Computed values

According to DFT-r2SCAN, Ag₆RhF₁₂ [R3̄] has a rigidity modulus of 12.6 GPa, an E-modulus of 35.5 GPa, a ν of 0.41, a density of 5.88 g/cm³, a bulk modulus of 64.7 GPa and a universal anisotropy factor A_U of 0.12.
According to DFT-r2SCAN, Pt₅InSi [P4/mmm] has an indium electric field gradient (V_zz) of 1.33 ×10²¹ V/m², an EFG asymmetry parameter η at the In site of 0.00, an absolute value of eQV_zz/h at the indium nucleus of 24.8 MHz, a highest In NQR frequency of 4.14 MHz, a silicon electric field gradient (V_zz) of 0.49 ×10²¹ V/m² and an EFG asymmetry parameter η at the Si site of 0.00.
At the DFT-r2SCAN level, Mg₄Zn₂In₅ [P2/m] shows a C11 of 65.3 GPa, a C12 of 43.2 GPa, a C13 of 41.0 GPa, a C22 of 63.7 GPa, a C23 of 39.6 GPa and a C33 of 71.4 GPa.
At the r2SCAN+rVV10 level, TlUH₂Br₈ [P1̄] shows a ΔH_f of -0.96 eV/atom.
According to r2SCAN+rVV10, CuNb₂Te₄ [P3m1] has a 5p orbital population per Te atom (occupied states) of 4.3 and a centroid of the occupied Te 5p PDOS (E_F = 0) of -3.14 eV.
At the DFT-r2SCAN level, MgAg₄Al₃ [C2/m] shows a plasma frequency ω_p of 5.75 eV, a Fermi-surface rms average of v_F of 11.3 ×10⁵ m/s, a figure of merit ρ_0λ of 17.4 ×10⁻¹⁶ Ω m², a plasma frequency along the direction where it is lowest of 4.66 eV, a plasma frequency along the direction where it is highest of 6.46 eV and a product of resistivity and electron mean free path along the most favourable axis of 14.3 ×10⁻¹⁶ Ω m².
According to DFT-r2SCAN, Sc₂Fe₂C₃ [C2/m] has a volume per atom of 11.6 Å³ per atom.
According to DFT-r2SCAN, recoil-free γ-ray resonance absorption by iridium-193 in CaLa₂MgIr [P4/mmm] has an Ir isomer shift δ (vs. Ir metal) of 3.27 mm/s.